Simulation summary

The neutral titanium vacancy (V$_{\mathrm{Ti}}$) in Ti$_2$WCo [P4/mmm, no. 123] (32-atom cell, μ$_i$ = μ$_i$(pure element)) was studied in r2SCAN+rVV10 (remark: doubtful: it includes the strain energy of another functional's geometry), where its formation energy equals 3.75 eV.
The neutral iron vacancy (V$_{\mathrm{Fe}}$) (site 2 of 3) in Fe$_3$Co [P4/nmm, no. 129] (32-atom supercell, Co-rich conditions) was studied in DFT (PBEsol), where its formation energy equals 2.07 eV.